{"compound": "MoF6 adsorbed on amorphous SiO2 with 2.1 OSiMe3 and 2.1 OH per nm²", "system": "coverage 0.69 per nm², reacted: split into MoCH3F5 (with CH3 from the surface, unbound) and F (on Si), 1 Mo-F bond opened", "method": "RPBE-D3//r²SCAN+rVV10", "remark": "not checked against measurements; one small patch, and a learned potential made the glass; the surface is metastable, as it has a lower form; other products may be lower", "reactive chemisorption energy, gas-phase reference (negative = exothermic) [eV]": -0.56}
{"compound": "SiH3Cl adsorbate on a bare silicon (100) substrate, p(2×2) buckled-dimer surface", "system": "coverage 0.85 per nm², reacted: split into SiH3 (on Si) and Cl (on Si), 1 Si-Cl bond opened", "method": "HSE06-D3//r²SCAN+rVV10", "remark": "the same calculation in r2SCAN+rVV10 missed its lab check; other products may be lower", "reactive chemisorption energy, gas-phase reference (negative = exothermic) [eV]": -2.44}